Calculated properties

When rhombohedral SmSI(0001) with a hexagonal BaAg5(0001) overlayer is calculated with r2SCAN+rVV10, the shortest interatomic distance across the interface is 3.25 angstrom and the interface dipole potential step ΔV is -0.71 eV.

When InSe(0001) (P63/mmc) with a bcc Na(110) overlayer is calculated with r2SCAN+rVV10, the shortest interatomic distance across the interface is 2.92 angstrom and the interface dipole potential step ΔV is -1.22 eV.

When P63/mmc V2AlC(0001) on P63/mmc WS2(0001) is calculated with r2SCAN+rVV10, the shortest interatomic distance across the interface is 2.29 angstrom and the interface dipole potential step ΔV is 0.54 eV.

When rock-salt NiO(100) with a fcc Cu(100) overlayer is calculated with r2SCAN+rVV10, the shortest interatomic distance across the interface is 2.06 angstrom and the interface dipole potential step ΔV is 0.49 eV.

When cubic CdS(100) with an orthorhombic CoGe2(110) overlayer is calculated with r2SCAN+rVV10, the shortest interatomic distance across the interface is 2.25 angstrom and the interface dipole potential step ΔV is -1.53 eV.

We ran r2SCAN+rVV10 on Pnma TiSi(001) on Pnma MoO3(100) and found that its shortest interatomic distance across the interface is 1.85 angstrom and its interface dipole potential step ΔV is -2.64 eV.

When I4/mmm Pt2Si(112) on P42/nmc Zn3P2(100) is calculated with r2SCAN+rVV10, the shortest interatomic distance across the interface is 2.39 angstrom and the interface dipole potential step ΔV is 0.93 eV.

When monoclinic ScNbO4(110) with an orthorhombic FeAl3Si2(100) overlayer is calculated with r2SCAN+rVV10, the shortest interatomic distance across the interface is 1.71 angstrom and the interface dipole potential step ΔV is 1.23 eV.

When orthorhombic P(010) with a Td-WTe2(001) overlayer is calculated with r2SCAN+rVV10, the shortest interatomic distance across the interface is 3.54 angstrom and the interface dipole potential step ΔV is -0.14 eV.

When Pm-3m FeRh(110) on F-43m BAs(110) is calculated with r2SCAN+rVV10, the shortest interatomic distance across the interface is 2.07 angstrom and the interface dipole potential step ΔV is 0.03 eV.

We ran r2SCAN+rVV10 on cubic CdTe(110) with a cubic TbHg(110) overlayer and found that its shortest interatomic distance across the interface is 2.76 angstrom and its interface dipole potential step ΔV is -0.55 eV.

When tetragonal AgGaSe2(101) with an orthorhombic VB(010) overlayer is calculated with r2SCAN+rVV10, the shortest interatomic distance across the interface is 2.23 angstrom and the interface dipole potential step ΔV is -1.15 eV.

When rhombohedral Al2O3(0001) with a cubic LaRu2(111) overlayer is calculated with r2SCAN+rVV10, the shortest interatomic distance across the interface is 2.54 angstrom and the interface dipole potential step ΔV is -0.98 eV.

When zircon-type HfSiO4(110) with a cubic LaTe(100) overlayer is calculated with r2SCAN+rVV10, the shortest interatomic distance across the interface is 2.50 angstrom and the interface dipole potential step ΔV is -0.68 eV.

We ran r2SCAN+rVV10 on tetragonal SrHBr(001) with a β-Mo2N(001) overlayer and found that its shortest interatomic distance across the interface is 2.82 angstrom and its interface dipole potential step ΔV is 0.62 eV.

We ran r2SCAN+rVV10 on hexagonal InGaO3(0001) with a hexagonal MoN(11-20) overlayer and found that its shortest interatomic distance across the interface is 2.04 angstrom and its interface dipole potential step ΔV is -0.12 eV.

We ran r2SCAN+rVV10 on Pm-3m RuAl(111) on P63/mmc Na3As(0001) and found that its shortest interatomic distance across the interface is 2.37 angstrom and its interface dipole potential step ΔV is 3.00 eV.

We ran r2SCAN+rVV10 on orthorhombic Sr3Sn2O7(100) with a CsCl-type TbZn(100) overlayer and found that its shortest interatomic distance across the interface is 2.18 angstrom and its interface dipole potential step ΔV is 2.15 eV.

We ran r2SCAN+rVV10 on orthorhombic La2TiO5(001) with a ZrSi2-type HfGe2(010) overlayer and found that its shortest interatomic distance across the interface is 2.00 angstrom and its interface dipole potential step ΔV is 1.80 eV.

We ran r2SCAN+rVV10 on cubic ZnS(110) with a rock-salt NdTe(100) overlayer and found that its shortest interatomic distance across the interface is 2.70 angstrom and its interface dipole potential step ΔV is -1.41 eV.

When Fm-3m Co(110) on Immm Sr2PdO3(001) is calculated with r2SCAN+rVV10, the shortest interatomic distance across the interface is 1.83 angstrom and the interface dipole potential step ΔV is 2.39 eV.

We ran r2SCAN+rVV10 on hexagonal GdInO3(10-10) with a rock-salt TbTe(100) overlayer and found that its shortest interatomic distance across the interface is 2.08 angstrom and its interface dipole potential step ΔV is 0.39 eV.

When 6H SiC(10-10) with a cubic PbS(100) overlayer is calculated with r2SCAN+rVV10, the shortest interatomic distance across the interface is 1.85 angstrom.

We ran r2SCAN+rVV10 on Pnma Ni2Si(001) on Fm-3m LaN(100) and found that its shortest interatomic distance across the interface is 1.77 angstrom and its interface dipole potential step ΔV is 2.17 eV.

We ran r2SCAN+rVV10 on trigonal BaSb2O6(10-12) with a cubic LaPb3(100) overlayer and found that its shortest interatomic distance across the interface is 2.16 angstrom and its interface dipole potential step ΔV is -0.63 eV.

When orthorhombic YAlO3(100) with a fcc Cu(100) overlayer is calculated with r2SCAN+rVV10, the shortest interatomic distance across the interface is 2.03 angstrom and the interface dipole potential step ΔV is 1.00 eV.

We ran r2SCAN+rVV10 on cubic SrTiO3(100) with a monoclinic TaSb2(001) overlayer and found that its shortest interatomic distance across the interface is 2.05 angstrom and its interface dipole potential step ΔV is 0.00 eV.

We ran r2SCAN+rVV10 on SiO2(100) (P41212) with an orthorhombic ScAlO3(100) overlayer and found that its shortest interatomic distance across the interface is 1.61 angstrom.

We ran r2SCAN+rVV10 on hexagonal SrCuAs(10-10) with a tetragonal Hf2Si(101) overlayer and found that its shortest interatomic distance across the interface is 2.35 angstrom and its interface dipole potential step ΔV is -0.08 eV.

We ran r2SCAN+rVV10 on ferroelectric orthorhombic HfO2(100) with a cubic LaNi2(100) overlayer and found that its shortest interatomic distance across the interface is 2.01 angstrom and its interface dipole potential step ΔV is -1.24 eV.

When tetragonal MgSiAs2(001) with a monoclinic CuAl(001) overlayer is calculated with r2SCAN+rVV10, the shortest interatomic distance across the interface is 2.31 angstrom and the interface dipole potential step ΔV is -0.25 eV.

When P63/mmc Ti2AlN(0001) on P41212 TeO2(110) is calculated with r2SCAN+rVV10, the shortest interatomic distance across the interface is 1.79 angstrom and the interface dipole potential step ΔV is 0.72 eV.